According to PET-OMat-S (machine-learned potential), Sc2AgAl (P4/mmm) has a heat of formation of -0.37 eV/atom.